## FeNbO4 (space group C2/m), S substituting for O (site 2 of 4), 1 in 24
HSE results
remark: not the ground state; doubtful: two programs disagree under PBEsol
substitution energy E_sub: 3.67 eV

## triclinic Hf5S4Se6 (space group P-1, no. 2), As dopant on a S site (site 2 of 2), 1 out of 8
LDA results
remark: doubtful: it includes the strain energy of another functional's geometry
substitution energy E_sub: 2.58 eV

## trigonal TaSi2 (tantalum silicide) (space group P3112, no. 151), Ti dopant on a Si site, 1 out of 18
vdW-DF-cx results
remark: doubtful: it includes the strain energy of another functional's geometry
substitution energy E_sub: 0.92 eV

## Heusler TaCo2Al, Nb dopant on a Co site, 1 out of 16
PET-OMat-S (machine-learned potential) results
substitution energy E_sub: 2.00 eV

## 4H-SnS2, Zn dopant on a Sn site, 1 out of 8
rVV10 results
substitution energy E_sub: 1.76 eV

## hexagonal BaMoO3 (barium molybdenum oxide) (space group P63/mmc, no. 194), Sc dopant on a Mo site, 1 out of 8
PET-MAD-S 1.6 (machine-learned potential) results
substitution energy E_sub: -4.20 eV

## trigonal V3Ag2SbS6 (space group P31m, no. 157), Cl dopant on a S site (3-fold site), 1 out of 18
r²SCAN results
substitution energy E_sub: -0.09 eV

## Pt3SeS5, Sb dopant on a Pt site (next to 6 S) in a sheet, 1 out of 9
GGA-PBEsol results
substitution energy E_sub: 0.96 eV

## monoclinic intermetallic Nb5Al (space group C2/m, no. 12), Cd dopant on an Al site, 1 out of 4
LDA results
remark: doubtful: it includes the strain energy of another functional's geometry
substitution energy E_sub: 1.03 eV

## luzonite Cu3AsS4, Al dopant on a Cu site (site 1 of 2), 1 out of 12
GGA-PBEsol results
substitution energy E_sub: -1.09 eV

## PtPdAuBi (space group F-43m), Pb substituting for Bi, 1 in 8
LDA results
remark: doubtful: it includes the strain energy of another functional's geometry
substitution energy E_sub: -0.01 eV

## rhombohedral intermetallic Nb2V3Fe (space group R-3m, no. 166), Os dopant on a Fe site, 1 out of 4
HSE results
remark: doubtful: it includes the strain energy of another functional's geometry
substitution energy E_sub: -2.51 eV

## hexagonal intermetallic Au2Ga2Sn (space group P63/mmc, no. 194), Si dopant on a Ga site, 1 out of 12
TM results
remark: doubtful: it includes the strain energy of another functional's geometry
substitution energy E_sub: 0.58 eV

## tetragonal Mg2TiO4, vanadium dopant on a Mg site (6-fold site), 1 out of 8
vdW-DF results
remark: doubtful: it includes the strain energy of another functional's geometry
substitution energy E_sub: 1.62 eV

## 1T-TaS2 (space group P-3m1, no. 164), vanadium dopant on a Ta site, 1 out of 9
r2SCAN+D3(BJ) results
substitution energy E_sub: -0.14 eV

## D019 MoIr3, Y dopant on a Mo site, 1 out of 6
LDA results
remark: doubtful: it includes the strain energy of another functional's geometry
substitution energy E_sub: -0.45 eV

## tetragonal SrGaSi (strontium gallium silicide) (space group I41md, no. 109), Y dopant on a Sr site, 1 out of 10
GGA-PBEsol results
substitution energy E_sub: -0.66 eV

## hexagonal HfTe2 (hafnium telluride) (space group P63mc, no. 186), Sc dopant on a Hf site, 1 out of 8
HSE06+D3(BJ) results
substitution energy E_sub: -0.70 eV

## tetragonal intermetallic Co5Pd3 (space group I4/mmm, no. 139), Ni dopant on a Co site (next to 8 Co and 4 Pd), 1 out of 20
PET-OMat-S (machine-learned potential) results
substitution energy E_sub: -0.06 eV

## chalcopyrite CuAlTe2, Zn dopant on a Cu site, 1 out of 8
HSE results
remark: doubtful: it includes the strain energy of another functional's geometry
substitution energy E_sub: 1.35 eV

## tetragonal intermetallic Ta2Co (space group I4/mcm, no. 140), Au dopant on a Co site, 1 out of 8
LDA results
remark: doubtful: it includes the strain energy of another functional's geometry
substitution energy E_sub: 1.17 eV

## monoclinic Cu2SnTe3 (copper tin telluride) (space group Cm, no. 8), Bi dopant on a Cu site, 1 out of 10
r2SCAN+SOC results
remark: doubtful: it includes the strain energy of another functional's geometry
substitution energy E_sub: 1.76 eV

## Ti3GaN2 (space group P63/mmc), O substituting for N, 1 in 16
r²SCAN results
substitution energy E_sub: -1.37 eV

## 6H-ZnS, Be dopant on a Zn site (site 2 of 3), 1 out of 18
PET-OMat-S+D3(BJ) (machine-learned potential) results
substitution energy E_sub: -0.37 eV

## orthorhombic BaAg2GeSe4 (space group I222, no. 23), Bi dopant on a Se site, 1 out of 16
LDA results
remark: doubtful: it includes the strain energy of another functional's geometry
substitution energy E_sub: 1.77 eV

## orthorhombic intermetallic Sc4ZrNi2Bi (space group Fmmm, no. 69), Mg dopant on a Bi site, 1 out of 4
mBEEF results
remark: doubtful: it includes the strain energy of another functional's geometry
substitution energy E_sub: 2.21 eV

## c-Zr3N4 (space group I-43d), F substituting for N, 1 in 16
r2SCAN+rVV10 results
substitution energy E_sub: -0.90 eV

## Ga5AlSb6 (space group Pm), Te substituting for Sb (site 5 of 6), 1 in 12
PET-MAD-S 1.6 (machine-learned potential) results
substitution energy E_sub: -0.04 eV

## cubic intermetallic RhZn7 (space group Fm-3m, no. 225), Ir dopant on a Rh site, 1 out of 4
r2SCAN+SOC results
substitution energy E_sub: 0.54 eV

## InGaSTe (space group Pm), Bi substituting for Te (4-fold site), 1 in 8
SCAN+rVV10 results
remark: doubtful: it includes the strain energy of another functional's geometry
substitution energy E_sub: 1.37 eV

## rhombohedral Sc8As3SeS4 (space group R-3m, no. 166), Sn dopant on an As site, 1 out of 6
r2SCAN+SOC results
remark: doubtful: it includes the strain energy of another functional's geometry
substitution energy E_sub: 2.47 eV

## rhombohedral MgCd5S2Se4 (space group R3, no. 146), In dopant on a Cd site (next to 1 S and 3 Se), 1 out of 10
PET-OMat-S (machine-learned potential) results
substitution energy E_sub: 0.65 eV